DFT results

Compound	Space group	Method	Atomic volume [Å^3/atom]
orthorhombic NbTaN2	#44	GGA-PBEsol	10.6